## clean (100) surface of TiN, reaction pyrrole → C4H4N* + H* (by C-H scission, on the surface's metal atoms), 1.16 nm² cell
rev-vdW-DF2//r2SCAN+rVV10 results
remark: not checked against measurements
ΔEr for forming the adsorbed products from the non-interacting reactants: 0.25 eV

## Hf0.5Zr0.5O2 with the monoclinic P21/c structure, Ba acceptors on 6.25% of the cation sublattice, O-site vacancies (3.12%) providing charge compensation, stress-free, one quasi-random Hf15Zr15Ba2O62 cell
DFT-PBEsol results
remark: not checked against measurements
computed band gap (counting any defect levels): 3.78 eV

## gas-phase dissociation AlF3(NCMe)⁻ → AlF2(NCMe)⁻ (as loosely held pieces) + F, NCMe: acetonitrile
ωB97M-V//ωB97X-D3(BJ) results
remark: not checked against measurements
ΔE of dissociation at 0 K: 6.26 eV

## the gas-phase dissociation CF3CHFCHF2 → CHF2CFCF3 + H, parent molecule: 1,1,1,2,3,3-hexafluoropropane
B2GP-PLYP-D3(BJ)//ωB97X-D3(BJ) results
remark: not checked against measurements
bond dissociation energy at 0 K: 4.23 eV

## α-cristobalite SiO2(101) with 4.9 single silanols per nm², C atom (in C4H10Al; bonded to 3 H and C; 2.7 Å above the adsorbate-free surface's top heavy atom) of the adsorbed product of the step O-H* + AlEt3 → O-AlEt2* + C2H6, coverage 0.61 per nm²
PBEsol ΔSCF on r2SCAN+rVV10 geometries results
remark: its lab check passed, but had no case like this; the product may have lower forms
C 1s XPS binding energy referred to the vacuum level of the surface before adsorption and calibrated to a single measured peak: 289.93 eV

## w-Al0.75Sc0.25N:Y with Y at 8.33% of cation sites, (0001) film at 0% biaxial strain, one quasi-random Al32Sc12Y4N48 cell
r2SCAN+rVV10 results
remark: this method missed its lab check
electromechanical coupling coefficient k_t²: 17.6 %

## an O vacancy in amorphous InGaZnO4 of low density (5.53 g/cm³), 168-atom sample no. 1
HISS + transition-state theory with r2SCAN prefactors results
remark: a learned potential made the glass; not checked against measurements
log10 of the defect diffusion coefficient in cm²/s for charge state +2 at 100 °C: -22.8
log10 of the defect diffusion coefficient in cm²/s for charge state +2 at 200 °C: -18.3
log10 of the defect diffusion coefficient in cm²/s for charge state +2 at 300 °C: -15.4
log10 of the defect diffusion coefficient in cm²/s for charge state +2 at 400 °C: -13.4

## gaseous ZrCl(OH)3, name: chlorotrihydroxozirconium
CCSD(T)//ωB97X-D3(BJ) results
remark: not checked against measurements
ionization energy without geometry relaxation: 11.11 eV

## clean Si(001)-2×1 at an in-plane strain of +1.5%, reaction AsH3(g) → AsH2* + H* (dissociative adsorption) at the two atoms of one dimer (bare Si and bare Si), 2.44 nm² cell
r2SCAN+rVV10 results
remark: this method missed its lab check on barriers
forward reaction barrier from the adsorbed state: 0.55 eV
saddle-point energy relative to the separated reactants: -0.46 eV
barrier for the reverse reaction: 2.11 eV

## LiIr (space group No. 187)
TASK results
remark: not checked against measurements
Sharvin conductance per unit area through the (0001) plane: 0.0641 ×10¹⁵ S/m²
Sharvin conductance per unit area through the (10-10) plane: 1.15 ×10¹⁵ S/m²
Sharvin conductance per unit area through the (11-20) plane: 1.21 ×10¹⁵ S/m²
Sharvin conductance per unit area through the (10-11) plane: 1.02 ×10¹⁵ S/m²
average Sharvin conductance per unit area over all plane orientations: 0.935 ×10¹⁵ S/m²

## an extra Ir atom in organosilicate glass (SiCOH) with two methyl groups to three Si, charge -1, Fermi level at mid-gap, mean over cells' lowest sites
DFT-r2SCAN results
remark: not checked against measurements; the glass is a bond-switching model
heat of solution relative to bulk Ir: 4.63 eV
solution energy relative to a free Ir atom: -2.47 eV

## WOF3 + CH3F abstraction channel of the gas-phase WOF4 + CH3 reaction
CCSD(T)//ωB97X-D3(BJ) results
remark: the same calculation in ωB97M-V missed its lab check on transition metals' reaction enthalpies; strong spin-orbit coupling is left out
ΔH_rxn at 298 K: 84.1 kJ mol⁻¹